Simulation summary

1. monoclinic HfO2(-111) after chlorination, with terminal and bridging Cl densities of 2.3 and 6.9 per nm², recoil ejection of HfCl3 from the surface, kick along the outward normal to the group HfCl3 as a whole with ligands that it shared with its neighbours, which has 4 Hf-O and 5 Cl-Hf bonds to the surface and whose Hf lies 2.16 Å below the highest atom, 1.31 nm² cell at 0 K, one trajectory after a recoil of 17.21 eV: r2SCAN molecular dynamics (remark: may be off, as the trajectory didn't conserve energy well) magnetic moment within the HfCl3's atomic spheres (at 15.9 fs) 0.00 μB, magnetic moment within the HfCl3's atomic spheres (at 32.57 fs) 0.00 μB, magnetic moment within the HfCl3's atomic spheres (at 52.89 fs) 0.00 μB, magnetic moment within the HfCl3's atomic spheres (at 73.44 fs) 0.00 μB, magnetic moment within the HfCl3's atomic spheres (at 97.57 fs) 0.00 μB, magnetic moment within the HfCl3's atomic spheres (at 124.53 fs) 0.00 μB